DFT results

## MnCl$_{2}$(10$\bar{1}$4) surface, reaction Mn(OCH3)* + Cl* + CH3OH(g) → Mn(OCH3)2* + HCl(g) at a top Mn atom (originally bonded to 5 Cl), surface area of 1.58 nm² per cell
ωB97M-V//r2SCAN+rVV10 results
remark: not checked against measurements
reaction energy for uptake of the ligand: 0.52 eV

## gallium nitride, Ca–P complex ($\mathrm{Ca_{Ga}}$–$\mathrm{P_{N}}$), charge +1, atom: Ca with 3 N at 2.22 to 2.25 Å and 1 P at 2.64 Å, part of the defect
r2SCAN ΔSCF results
remark: such values missed their lab check, which had only other elements
Ca 2p binding energy minus that of calcium substituting for gallium in charge state -1: 1.35 eV
initial-state term of ΔE$_{B}$(Ca 2p) (reference: Ca on the Ga site, defect charge -1): 1.54 eV
core-hole screening contribution to the Ca 2p binding-energy shift with respect to substitutional Ca_Ga with charge -1: -0.19 eV